When tetragonal S10 Ta3 V1 in P4mm, No. 99 (at a pressure of 4 GPa) is calculated with PBE, the total magnetic moment per atom is 0.03 μ_B/atom.
We ran LDA on rhombohedral B3 Pb3 Sc1 in R3m, No. 160 (remark: doubtful: it includes the strain energy of another functional's geometry) and found that its formation enthalpy is 0.69 eV/atom.
When rhombohedral N7 Ti6 Zr1 in R-3m, No. 166 (at a pressure of 5 GPa) is calculated with PBE, the unit-cell parameter a is 3.024 Å, the c lattice constant is 51.88 Å, the density is 5.779 g/cc, the nearest-neighbor distance averaged over all atoms is 2.127 Å, the minimum distance from N to its nearest neighbors is 2.110 Å and the maximum first-shell bond length around nitrogen is 2.245 Å.
When tetragonal O6 Sr2 Ti1 Zr1 in I4/m, No. 87 is calculated with vdW-DF2 (remark: doubtful), the electron band mass is 0.78 m_0.
When orthorhombic N2 Nb1 O1 Sc1 in Cmmm, No. 65 (+2% strain along [010], no Poisson relaxation) is calculated with PW91, the calculated band gap is 1.22 eV.
We ran rev-vdW-DF2 on rhombohedral C1 Si1 Sn1 V1 in R3m, No. 160 and found that its average volume per atom is 16.3 A^3/atom.
We ran PBEsol on orthorhombic Al3 Ga1 Sb4 in Pmm2, No. 25 and found that its formation enthalpy is 0.13 eV/atom.
When a two-dimensional (2D) nanosheet of Ga1 In2 Te3 (constrained to the In2GaSe3 lattice) is calculated with PBEsol, the electron affinity is 3.77 eV.
As measured, CuGaO2 (delafossite) has an optical gap of 3.6 eV (direct absorption edge). We ran GLLB-SC on 2H-copper gallium oxide in P63/mmc, No. 194 and found that its calculated band gap is 2.11 eV.
When MgF2 (P42/mnm) is measured, the band gap is 12.2 eV. We ran GLLB-SC on rutile MgF2 in P42/mnm and found that its calculated band gap is 12.46 eV.
We ran PET-OMat-S (machine-learned potential) on orthorhombic As2 Ga2 In1 P1 in Imm2, No. 44 and found that its bulk elastic modulus is 60 GPa.
We ran PET-OMAD-S (machine-learned potential) on Ta2W2Ge3Si5 in Pm and found that its min. optical phonon freq. at Γ (imag. as negative) is 111.4 cm⁻¹.